formula  symmetry  method  mean distance from Ni to its 4 nearest neighbours [Å]  mean distance from Pd to its 4 nearest neighbours [Å]
K4NiPdAs4  C2/m  DFT (PBEsol)  2.334  2.502